{"formula": "LaCoSn5", "sg": "P4/mmm, #123", "xc": "PBEsol+SOC", "DOS within ~0.2 eV of E_F [states/eV per atom]": 0.588}
{"formula": "Sb2Ga2AlN5", "sg": "R3m, #160", "xc": "r2SCAN", "DOS within ~0.2 eV of E_F [states/eV per atom]": 0.500}
{"formula": "W2MoCr", "sg": "Fm-3m, #225", "case": "using the V2MoCr cell parameters", "xc": "PBEsol", "DOS within ~0.2 eV of E_F [states/eV per atom]": 0.486, "average v_F [10⁵ m/s]": 4.192, "highest spin moment of any atom [Bohr magnetons]": 0.000}
{"formula": "Mo2AlC", "sg": "R-3m, #166", "xc": "PBEsol", "DOS within ~0.2 eV of E_F [states/eV per atom]": 1.080, "average v_F [10⁵ m/s]": 2.971, "single-crystal elastic constant C11 [GPa]": 298.6, "single-crystal elastic constant C12 [GPa]": 88.13, "single-crystal elastic constant C13 [GPa]": 154.5, "single-crystal elastic constant C33 [GPa]": 367.7}
{"formula": "Ir3Si", "sg": "P4/mmm, #123", "xc": "LDA", "DOS within ~0.2 eV of E_F [states/eV per atom]": 1.155, "average v_F [10⁵ m/s]": 3.588}
{"formula": "Sc3S", "sg": "Cmcm, #63", "xc": "LDA", "DOS within ~0.2 eV of E_F [states/eV per atom]": 0.920}
{"formula": "D022 ZrAl3", "sg": "I4/mmm, #139", "xc": "r2SCAN+rVV10", "DOS within ~0.2 eV of E_F [states/eV per atom]": 0.319, "average v_F [10⁵ m/s]": 6.408}
{"formula": "TiIrRhIn", "sg": "I-4m2, #119", "xc": "HSE06", "DOS within ~0.2 eV of E_F [states/eV per atom]": 0.229, "average v_F [10⁵ m/s]": 7.915}